Calculated properties

We ran GGA-PBEsol on ordered KLi2P0.5Sb0.5 (Pmm2, #25) and found that its formation energy is -0.5 eV per atom.
When ordered Mg0.5Cd0.5At2 (I4_1/a, #88) is calculated with rVV10, the formation energy is -0.8 eV per atom.